CoMn3Sc2 (Cmcm)
functional: r2SCAN meta-GGA
density: 5.54 g cm⁻³
energy relative to the most stable decomposition products: 33 meV per atom
E_coh: 3.90 eV atom⁻¹
density of states at the Fermi level: 0.65 per eV per atom

AuCu3-type Sn3Th
functional: r2SCAN+rVV10
density: 9.28 g cm⁻³
energy relative to the most stable decomposition products: -7 meV per atom
E_coh: 4.66 eV atom⁻¹
density of states at the Fermi level: 0.68 per eV per atom
lab value: density 9.3 g/cm³ (L12, 298 K, X-ray powder diffraction)